First-principles data

## pyrrole adsorbed on amorphous Si2N2O with 1.7 NH2, 3.4 OH and 3.4 NH per nm², molecular adsorption, coverage 0.85 nm⁻²
r²SCAN+rVV10 results
remark: not checked against measurements; one small patch, and a learned potential made the glass; the surface is metastable, as it has a lower form
E$_{slab}$+ads − E$_{slab}$ − E$_{ads}$,free: -0.69 eV

## AlMe3 adsorbed on the bare aluminum (111) surface, molecular adsorption, coverage 0.91 nm⁻²
r²SCAN+rVV10 results
remark: this method missed its lab check; counts from the monomer, though the vapour can be largely dimers
E$_{slab}$+ads − E$_{slab}$ − E$_{ads}$,free: -0.68 eV

## butanal adsorbed on α-cristobalite SiO2(101) with 2.4 OSiMe3 and 2.4 OH per nm², molecular adsorption, coverage 0.61 nm⁻²
r²SCAN+rVV10 results
remark: not checked against measurements; distant slab atoms move, so it may depend on the cell's size; one of several forms of this termination; at best metastable, as a reacted form is lower in r2SCAN+rVV10
E$_{slab}$+ads − E$_{slab}$ − E$_{ads}$,free: -0.74 eV

## atomic H adsorbed on W(110), with half a layer of O in threefold hollows (2×1), at an adsorbate coverage of 0.88 per square nanometre
r²SCAN+rVV10 results
remark: not checked against measurements
E$_{slab}$+ads − E$_{slab}$ − E$_{ads}$,free: -2.88 eV
adsorption energy per half H$_2$ molecule consumed, free H$_2$ as reference: -0.54 eV

## surface-bound N$_2$H$_4$ on (001)-oriented, Mo/N-terminated beta-phase Mo$_2$N
r²SCAN+rVV10//rev-vdW-DF2 results
remark: the same calculation in rev-vdW-DF2 missed its lab check
chemisorption or physisorption energy (negative if bound): -1.91 eV
formation energy (reference species: NH$_3$(g), H$_2$(g)): 0.14 eV

## HNMe2 adsorbed on bare TiN(111), ending in Ti, coverage 1.08 per nm², intact
r²SCAN+rVV10 results
remark: this method missed its lab check; the slab's magnetism is unchecked; the slab's magnetism is probably much exaggerated; at best metastable, as a reacted form is lower in r2SCAN+rVV10
E$_{slab}$+ads − E$_{slab}$ − E$_{ads}$,free: -1.31 eV

## SiH$_4$/CoSi$_2$(111) (Si-terminated)
rev-vdW-DF2 results
remark: this method missed its lab check; an adsorbed state has a lower form, perhaps behind a barrier
chemisorption or physisorption energy (negative if bound): -0.21 eV

## SiH$_4$ on the clean bixbyite Y$_2$O$_3$(111) surface, molecular adsorption, coverage 0.52 nm⁻²
rev-vdW-DF2//r²SCAN+rVV10 results
remark: not checked against measurements
E$_{slab}$+ads − E$_{slab}$ − E$_{ads}$,free: -0.61 eV